crystal, space group, case, functional, remark, relative energy E_rel (reference: Cmmm structure) [meV per atom]
U3O8, P-62m, started as P-62m, OFR2, doubtful: it includes the strain energy of another functional's geometry, -5.10